Simulation summary

CsCl-type TiC
functional: G0W0@r2SCAN
hot-electron lifetime at 2 eV (G0W0): 4.99 fs
G0W0 electron inelastic scattering length at 2 eV: 2.2 nm
G0W0 electron inelastic scattering length at 5 eV: 0.5 nm
inelastic lifetime τ of 2 eV holes in the G0W0 approximation: 3.0 fs
hole IMFP at 2 eV (G0W0): 1.8 nm

Zr2Ir (space group No. 140), (321)-oriented surface
functional: r2SCAN
WF: 3.6 eV

CsSb2F7 (space group No. 15)
functional: r2SCAN+rVV10
formation energy: -2.7 eV atom⁻¹

Mg3ZnSe4 (space group No. 31), (010)-oriented surface
functional: r2SCAN
ionization energy: 6.4 eV